First-principles data

Calculations on a sheet of Sr2CaI6 in C2/m (1 layer) with HISS yield an electron affinity of 2.29 eV.

With DFT (r2SCAN), we obtain for the KNO2(001) surface in P21/c (16.8 Å thick film) an electron affinity of 2.58 eV.